Simulation summary

## ordered CdS0.625Se0.125Te0.25 [Pmm2]
r2SCAN meta-GGA results
cell parameter a: 4.321 Å
b: 8.641 Å
unit cell dimension c: 12.02 Å

## SrIrNiZn [R3m], (11-20) surface plane, slab thickness = 4.2 Å
HSEsol results
WF: 3.91 eV

## Mg3Hg2Se5 [I-4m2], (100) surface, 4.3 Å film
r2SCAN meta-GGA results
specific surface energy: 0.32 J/m2

## MgY2Ag5 [I4/mmm], La substituting for Y, 1 in 8
r2SCAN meta-GGA results
substitution energy E_sub: 0.35 eV

## ZrNi2Cu [I4/mmm], neutral zirconium on the nickel site, calculated in a cell of 32 atoms
HSE06 hybrid DFT results
mean density of states in a window of roughly ±0.4 eV centred on E_F: 0.375 states/eV per atom

## Sc4MoAl3 [I4/mmm], neutral vacancy on the aluminum sublattice (8-fold site), calculated in a cell of 32 atoms
r²SCAN+SOC results
mean density of states in a window of roughly ±0.4 eV centred on E_F: 0.609 states/eV per atom

## ScCu2O4 [C2/c]
DFT-LDA results
remark: doubtful: the cells may differ in a second way, such as a distortion that only some of them made, so their differences needn't come from the stated change
mean density of states in a window of roughly ±0.4 eV centred on E_F: 0.501 states/eV per atom

## Fe5Co3Pd2 [P4/mmm], (101) surface, 10.8 Å film
r2SCAN meta-GGA results
specific surface energy: 2.38 J/m2